{"compound": "monoclinic Ca2AgAu", "space_group": "#11", "method": "r²SCAN", "absorptive part of the interband relative permittivity at 3 eV": 5.2, "absorptive part of the interband relative permittivity at 5 eV": 4.2}
{"compound": "La2CoB10", "space_group": "Pbam", "method": "r²SCAN", "nearest-neighbour B–B distance [angstrom]": 1.71, "dNN(Co–B) [angstrom]": 2.11, "dNN(La–B) [angstrom]": 2.90}
{"compound": "monoclinic Sc4NiGa", "space_group": "#15", "method": "r²SCAN", "ΔEf [eV/atom]": -0.36}
{"compound": "triclinic C13H12Cl2O6Zn", "space_group": "#2", "method": "r2SCAN+rVV10", "ΔE_hull [meV/atom]": 298, "cohesive energy (E_coh) [eV/atom]": 4.80, "crystallographic density Dx [g/cm^3]": 1.85}